1. hexagonal Ni₂TiGa (P6₃/mmc, hexagonal): r2SCAN intraband plasma frequency 3.41 eV, square root of the mean-square Fermi velocity 4.52 ×10⁵ m/s, product of electrical resistivity ρ and carrier mean free path λ 19.7 ×10⁻¹⁶ Ω m², lowest free-carrier plasma energy 2.21 eV, maximum plasma frequency 5.02 eV, ρλ along the most favorable axis 9.39 ×10⁻¹⁶ Ω m²
2. orthorhombic Fe₃Pd₂Pt (Cmmm, orthorhombic): r2SCAN volume-normalized absorption cross section of a small nanosphere in water (400–700 nm) 14 μm²/μm³, volume-normalized absorption cross section of a small nanosphere in water (700–1350 nm) 5.3 μm²/μm³
3. tetragonal Y₂Rh₃IrSi₄ (P4̄m2, tetragonal): r2SCAN imaginary part of the dielectric constant due to interband transitions at 3 eV 10, imaginary part of the dielectric constant due to interband transitions at 5 eV 7.6
4. tetragonal Pu₂Hf₂O₅S₂ (I4/mmm, tetragonal): r2SCAN minimum hafnium–oxygen bond distance d_min 1.94 Å, minimum plutonium–oxygen bond distance d_min 2.55 Å, minimum plutonium–sulfur bond distance d_min 2.90 Å
5. CaSn5 (Cmmm): r2SCAN first-neighbor distance r(Sn–Sn) 3.01 Å, minimum calcium–tin bond distance d_min 3.26 Å
6. Sc6Ge2BiSe3 (C2/m): r2SCAN average interband dielectric loss factor ε″ over the 800–2500 nm band 9.1
7. Na4Sc3MoO8 (R-3m): r2SCAN+U Curie–Weiss θ -29 K
8. tetragonal Hf₂WAu (P4/mmm, tetragonal): r2SCAN average interband dielectric loss factor ε″ over the 800–2500 nm band 28
9. tetragonal VNiAl₂ (P4/mmm, tetragonal): r2SCAN real dielectric function ε1(633 nm) 6.3, imaginary part of the dielectric function at 633 nm 16
10. CsZnRhF6 (Imma): r2SCAN magnitude of the Zn quadrupole coupling constant 11.2 MHz, highest ν_NQR(Zn) 3.36 MHz, rhodium electric field gradient (Vzz) 6.20 ×10²¹ V/m², asymmetry parameter of the electric field gradient at Rh 0.03
11. triclinic KLuP₂S₆ (P1̄, triclinic): r2SCAN mean atomic volume 23.9 Å3/atom
12. monoclinic TiNi₂Pd₆ (C2/m, monoclinic): r2SCAN intraband plasma frequency 3.44 eV, square root of the mean-square Fermi velocity 2.77 ×10⁵ m/s, product of electrical resistivity ρ and carrier mean free path λ 14.1 ×10⁻¹⁶ Ω m², lowest free-carrier plasma energy 3.12 eV, maximum plasma frequency 3.84 eV, ρλ along the most favorable axis 12.3 ×10⁻¹⁶ Ω m²